{"compound": "a-HfO2 (6.7 OH/nm²)", "system": "reaction [C2H3O2]* + HfCp2Me2 → Me* + [C2H3O2]Hf(C5H5)2Me* (HfCp2Me2 = bis(cyclopentadienyl)dimethylhafnium) at a full inhibitor layer of acetic acid (bound by AcOH + OH* → C2H3O2* + H2O; 6.7 per nm²), 1.19 nm² slab cell, gas phase at 10 Pa", "method": "transition-state theory on r2SCAN+rVV10", "remark": "not checked against measurements; from a constrained structure, not a true saddle; one patch of a glass that a learned potential made; with estimated vibrations", "Arrhenius parameter E_a for the rate constant from the adsorbed state at 250 °C [eV]": 1.87, "log10 of the attempt frequency for reaction from the adsorbed state in s⁻¹ at 250 °C": 11.3, "log k (base 10, k in s⁻¹) for the surface reaction from the adsorbed state at 250 °C": -6.7, "log10 of the backward rate constant (s⁻¹) at 250 °C": 11.6, "log10(forward TOF / s⁻¹) at 250 °C, without the back reaction": -13.7}
{"compound": "HfF4⁻ + NH3 dissociation channel of gas-phase HfF4(NH3)⁻ (a loose complex of fragments)", "method": "ωB97M-V//ωB97X-D3(BJ)", "remark": "not checked against measurements; the ion is at best metastable; a dipole-bound anion wouldn't show in this basis", "dissociation energy D_0 [eV]": 0.25}
{"compound": "WF6 on the unpassivated (10-10) face of wurtzite ZnO", "system": "0.75 intact molecules per nm²", "method": "HSE06-D3//r2SCAN+rVV10", "remark": "not checked against measurements; a bond of the surface opens", "binding energy to the surface (negative if bound) [eV]": -2.07}
{"compound": "Ru–ring bond cleavage in adsorbed Ru(cyclo[CH2CHCHCHCHCH]) on Ru(10-15), giving Ru* and cyclo[CH2CHCHCHCHCH]*", "method": "r2SCAN+rVV10//rev-vdW-DF2", "remark": "this method puts whole depositions too far uphill", "Δ_rE for separately adsorbed species [eV]": 0.03}
{"compound": "the reaction AlH(CH3)2Cl* → Al(CH3)2Cl* + H* on Al-terminated Al3Ta(110)", "method": "r2SCAN+rVV10//rev-vdW-DF2", "remark": "the same calculation in rev-vdW-DF2 missed its lab check", "E_a from the adsorbed reactant [eV]": 0.64}
{"compound": "HfZrO4", "space_group": "Pc", "system": "defect pair of an oxygen vacancy and a carbon-on-oxygen substitution (V_O–C_O), polar orthorhombic phase, Hf and Zr in alternate (001) planes, charge 0, on the O site with 2 Zr at 2.03 to 2.16 Å and 1 Hf at 2.13 Å and the O site with 2 Zr at 2.04 to 2.16 Å and 1 Hf at 2.13 Å, atom: Zr with 1 C at 2.11 Å and 5 O at 2.12 to 2.22 Å, 2.1 Å from the defect", "method": "HSE06 ΔSCF on r2SCAN geometries", "remark": "such values missed their lab check, which had only other elements", "ΔBE(Zr 3d) vs. defect-free bulk [eV]": -1.03}
{"compound": "hydroxylated bixbyite In2O3(111), with 3.4 bridging OH per nm²", "system": "reaction OH* + EtSH → SEt* + H2O (surface group's replacement), 1.78 nm² cell", "method": "r2SCAN+rVV10", "remark": "not checked against measurements", "adsorption energy of the reactant before it reacts (negative values mean binding) [eV]": -0.88, "overall reaction energy, from separated reactants to separated products [eV]": -0.68, "ΔE_rxn from the separated reactants to the adsorbed products, prior to desorption [eV]": -1.48, "E_des of the gaseous product [eV]": 0.80}
{"compound": "initially bare amorphous InGaZnO4, after adsorbing 12.0 H per nm²", "system": "1.16 nm² cell", "method": "rev-vdW-DF2//r2SCAN+rVV10", "remark": "a rebuilt layer, which a real surface needn't reach; one patch of a glass that a learned potential made", "vacuum level shift relative to the unmodified surface, referenced to the electrostatic potential deep in the slab [eV]": -0.90}